Simulation summary

* Al2Cd2Li in P4/nmm, no. 129: PET-OMAD-S (machine-learned potential) volume 21.0 Å³/atom
* GaK3O3 in C2/m, no. 12: PBEsol volume 17.6 Å³/atom